PBEsol+DMFT gives CdRh4Zn2Ge [P4/mmm] a calculated energy band gap of 0.0 eV.
DFT-PBEsol predicts that O substituting for N in Ga4NPAs2 [Pmm2] (1 in 4) has a ΔE_sub of -2.2 eV.
r2SCAN+rVV10 predicts that the (100) facet of Ag2GaBO4 [I-4] (4.8 Å thick) has an electron affinity (EA) of 3.8 eV.
r2SCAN+SOC predicts that the (100) facet of HfPd2Cu [I4/mmm] (9.8 Å thick) (remark: doubtful: it includes the strain energy of another functional's geometry) has a surface energy per unit area of 2.1 J/m2.
GW (G0W0 from r2SCAN) gives a germanium-on-phosphorus substitution in Na3InP2O8 [C2/m] (on 1 of 8 sublattice sites) a calculated widest band gap in the vicinity of the Fermi level of 3.294 eV and a calculated gap between the highest occupied and lowest unoccupied levels of 2.799 eV.
OFR2 gives a carbon-on-nitrogen substitution (next to 5 Sc and 1 Ti) in Sc3TiN4 [Cmmm] (on 1 of 16 sublattice sites) a mean density of states in a window of roughly ±0.4 eV centred on EF of 0.164 states/eV per atom.
SCAN+rVV10 gives a nanosheet of KC2N5H4O6 [P1] (N = 2 layers) (remark: doubtful) an electron affinity (EA) of 3.7 eV.
DFT-PBEsol gives Nb substituting for Si (6-fold site) in BaSi4O9 [P-6c2] (1 in 8) a ΔE_sub of 1.5 eV.
PBEsol+SOC gives the (010) facet of Ga2V2O7 [C2/m] (4.3 Å thick) (remark: doubtful: it includes the strain energy of another functional's geometry) a surface energy per unit area of 1.1 J/m2.
DFT (r2SCAN) gives the (110) facet of MnRhNiGa [F-43m] (6.2 Å thick) an E_vac − EF of 4.6 eV.
DFT-PBEsol gives TaNb3Mn2Ru6 [I4mm] an enthalpy of formation of -0.2 eV/atom.
hybrid DFT (HSE06) gives EuCdPb [P6_3mc] a calculated energy band gap of 0.0 eV.
SG4 predicts that the (11-20) surface of Ca2LaZn2Ga2 [R-3m] (11.1 Å film) (remark: doubtful: the cells may differ in a second way, such as a distortion that only some of them made, so their differences needn't come from the stated change) has an E_vac − EF of 3.3 eV.
DFT (r2SCAN) gives neutral antisite lithium on the silicon sublattice in Li2In2SiS6 [Cc] (44-atom supercell, elemental reference states) an E_form of 2.9 eV.
vdW-DF2 predicts that FeCo2Ni2 [R3m] has a total magnetic moment per atom of 1.3 Bohr magnetons per atom.
PET-OMAD-S (machine-learned potential) predicts that Ti3Nb2C2N3 [I4/mmm] has an elastic stiffness c44 of 112.8 GPa, an isotropic Poisson ratio (VRH) of 0.264, a longitudinal wave velocity of the polycrystalline aggregate of 8.478 km/s, a polycrystalline shear wave velocity of 4.798 km/s and a Debye characteristic temperature from elastic data of 735.6 K.